First-principles data

Q: What does DFT-HSE06 give for Zn on Ga's site next to Zn on Ga's site in zinc-blende GaP (F-43m) (charge -1, spin 1/2, about C2v symmetry, nucleus: P with 3 Ga at 2.34 to 2.36 Å and 1 Zn at 2.39 Å, 3.82 Å from the atom with the most spin, mean of 2 alike) (remark: probably depends on the cell's size; the isotropic part lacks core polarization)?
A: The eigenvalue of A(³¹P) closest to zero is 17.1 MHz, the intermediate-magnitude principal value of the ³¹P hyperfine tensor is 18.4 MHz and the ³¹P principal hyperfine coupling constant (largest in magnitude) is 131 MHz.

Q: What does DFT-HSE06 give for the Mg_Si-P_C associate in 4H-silicon carbide (4H polytype, charge +1, spin 1, on the quasi-cubic site of C and the quasi-cubic site of Si, about Cs symmetry, nucleus: P with 3 Si at 2.14 to 2.16 Å and 1 Mg at 2.36 Å, part of the defect, 3.19 Å from the atom with the most spin) (remark: the isotropic part lacks core polarization)?
A: The eigenvalue of A(³¹P) closest to zero is 104 MHz, the intermediate-magnitude principal value of the ³¹P hyperfine tensor is 107 MHz and the ³¹P principal hyperfine coupling constant (largest in magnitude) is 183 MHz.